First-principles data

a (0 1 1)-oriented triclinic CuMg$_{2}$O$_{8}$P$_{2}$ surface (P$\bar{1}$, No. 2) (outermost layer Mg, subsurface O, from the bulk band edges) was studied in DFT (r2SCAN), where its ionization energy equals 6.84 eV.
a (1 0 0)-oriented orthorhombic Ni$_{3}$S$_{8}$Ta$_{2}$ surface (Pbam, No. 55) (outermost layer S, subsurface Ni, S, S, Ta and S, from the bulk band edges) was studied in hybrid DFT (HSE06), where its ionization energy equals 6.11 eV.